Crystal, Case, Theory, Remark, C_Q (e²qQ/h) of ²H [MHz], EFG asymmetry parameter η
InGaZnO4 in a low-density amorphous state at 5.53 g/cm³, "H atom (neighbours In at 1.83 Å (which has 4 O), In at 2.13 Å (4 O); nearest O at 2.55 and 2.58 Å) at an O vacancy holding two H (charge +2; as one H on metal and a hydroxyl; the missing O was bonded to 2 In and 2 Zn; nearest metals In at 1.9 Å, In at 2.1 Å, Zn at 2.4 Å, Zn at 3.1 Å and Ga at 3.6 Å)", LAK on r2SCAN geometries, "such values missed their lab check, which had only other elements; a learned potential made the glass", 0.054, 0.05